DFT results

r²SCAN predicts that an In atom (bonded to 5 O; to 6 O without the defect; 2.49 Å from the defect) at an O vacancy (charge +2; the missing O was bonded to 3 In and 1 Ga; nearest metals In at 1.7 Å, Ga at 2.5 Å, In at 2.5 Å, In at 2.6 Å and Zn at 3.0 Å) in underdense amorphous InGaZnO4 of density 5.53 g/cm³ (remark: such values missed their lab check, which had only other elements; a learned potential made the glass; includes a lasting rearrangement of the glass) has a ¹¹⁵In C_Q of -252 MHz and a quadrupolar asymmetry parameter ηQ of 0.51.